Computed values

With PBEsol, we obtain for diffusion of the interstitial H along the Σ5 (310)[001] symmetric tilt grain boundary in θ-CuAl2 (remark: not checked against measurements) a defect formation energy at the boundary minus that of the same defect in bulk CuAl2 of 0.00 eV.

With RPBE, we obtain for diffusion of the Cu self-interstitial along the coincidence interface of Al-terminated θ-CuAl2(001) with Ta-terminated WC-type TaN(0001) (matched at 3:15 surface cells, rotated by 15°, TaN strained by 0.1% and -3.7%) (remark: the same calculation in r2SCAN missed its lab check; an idealized interface) a defect formation energy at the boundary minus that of the same defect in bulk CuAl2 of -1.32 eV.